Calculated properties

Compound & Symmetry & System & Theory & Remark & Result & expt. \\
\hline
AgMg2GaTe4 & I-42m & interstitial potassium & r2SCAN+rVV10, against HSE06's band edges & - & defect's donor level, below the conduction-band bottom 0.54 eV; defect's deepest level, from the nearer band edge 0.54 eV & - \\
dinickel boride (Ni2B) & I4/mcm & (001)-oriented surface & r²SCAN & on (001), next to Ni & barrier to splitting adsorbed H2S in r2SCAN 0.08 eV; transition-state energy for splitting H2S in r2SCAN -0.51 eV; energy of H2S's fragments side by side in r2SCAN -1.37 eV & - \\
Pr2Pd3Al5 & Ibam & (010) surface & RPA, on RPBE's structures & - & adsorption energy of H in the RPA -0.48 eV & - \\
Na3LiTeO5 & P-1 & - & G0W0 from r2SCAN & - & calculated band gap by G0W0 5.63 eV & - \\
Mn6ZnGaN2 & P4/mmm & - & r²SCAN & - & bulk modulus 111 GPa & - \\
rocksalt scandium antimonide & Fm-3m & - & r²SCAN & - & density 5.44 g/cm³; cohesive energy 4.39 eV/atom; states at Fermi level 0.144 per eV per atom & cohesive energy 774 kJ/mol (heats of formation) \\
Ti2MoIr & Fm-3m & - & r²SCAN & - & bulk modulus 221 GPa & - \\
ordered GeSe0.5S0.5 & Pmc21 & - & r2SCAN+rVV10 & - & shear modulus 22 GPa; Young's modulus 53 GPa & - \\
CuHg2InSe4 & Cm & interstitial Ga & the study of a defect (r2SCAN+rVV10, against HSE06's band edges) & - & defect's formation energy in mid-gap, under the growth that favours it 1.25 eV; interstitial's formation energy in mid-gap, from its element 0.16 eV & - \\
Sc5Ga2Sb2 & Cmce & - & r²SCAN & the magnetic order is undecided & magnetic moment 0.10 μB/atom & - \\
Cs2LiNbO4(010) & Cmc21 & - & r²SCAN & - & ionization potential 4.29 eV & - \\
LiNiFeO4 & C2/c & - & r2SCAN+U & - & largest atomic moment 3.25 μB; magnetisation 0.00 T; lead of parallel spins over the best other order -56 meV per magnetic atom & - \\
YPt2Ge(211) & Pnma & - & r2SCAN+rVV10 & - & surface energy 1.55 J/m2 & - \\
ScInS3 & C2/m & - & TASK & - & calculated band gap 2.26 eV & - \\
NiAs-type vanadium phosphide(10-10) & - & - & GGA-PBEsol & - & surface energy 1.93 J/m2 & - \\
Mo2ReS6 & Cm & no spin & optB86b-vdW & - & density 5.99 g/cm³; states at Fermi level 0.539 per eV per atom & - \\